Computed values

HSE06 hybrid DFT gives N_Ga in GaN (charge +3, spin 1/2, about Cs symmetry, nucleus: N with 3 N at 1.30 to 1.39 Å, part of the defect, 2.92 Å from the atom with the most spin) a ¹⁴N HFC principal value A_ii (lowest in magnitude) of 0.99 MHz, an intermediate-magnitude principal value of the ¹⁴N hyperfine tensor of 0.99 MHz, a largest-magnitude principal value of the ¹⁴N hyperfine tensor of 2.72 MHz and a core-polarization correction to the ¹⁴N Fermi-contact hyperfine coupling of -0.32 MHz.

HSE06 hybrid DFT predicts that the C_Si–V_N pair in beta-Si3N4 (P6_3/m, no. 176) (charge 0, spin 1/2, on the N site with 3 Si at a mean 1.73 Å, about Cs symmetry, nucleus: N with 1 C at 1.45 Å and 2 Si at 1.76 Å, 1.45 Å from the atom with the most spin) has a ¹⁴N HFC principal value A_ii (lowest in magnitude) of 15.9 MHz, an intermediate-magnitude principal value of the ¹⁴N hyperfine tensor of 16.1 MHz, a largest-magnitude principal value of the ¹⁴N hyperfine tensor of 29.1 MHz and a core-polarization correction to the ¹⁴N Fermi-contact hyperfine coupling of -3.14 MHz.

HSE06 hybrid DFT gives N on O's site next to interstitial H in Si2N2O (Cmc21) (charge -1, spin 1/2, about Cs symmetry, nucleus: N with 1 H at 1.03 Å and 2 Si at 1.70 Å, part of the defect, 1.7 Å from the atom with the most spin) (remark: this charge is never the stable one) a ¹⁴N HFC principal value A_ii (lowest in magnitude) of 107 MHz, an intermediate-magnitude principal value of the ¹⁴N hyperfine tensor of 108 MHz, a largest-magnitude principal value of the ¹⁴N hyperfine tensor of 108 MHz and a core-polarization correction to the ¹⁴N Fermi-contact hyperfine coupling of 2.95 MHz.

HSE06 hybrid DFT predicts that C_Al in AlN (charge 0, spin 1/2, about Cs symmetry, nucleus: N with 1 C at 1.49 Å and 3 Al at 1.94 to 2.00 Å, 1.49 Å from the atom with the most spin, mean of 2 alike) has a ¹⁴N HFC principal value A_ii (lowest in magnitude) of 3.00 MHz, an intermediate-magnitude principal value of the ¹⁴N hyperfine tensor of -4.99 MHz, a largest-magnitude principal value of the ¹⁴N hyperfine tensor of -5.91 MHz and a core-polarization correction to the ¹⁴N Fermi-contact hyperfine coupling of -1.12 MHz.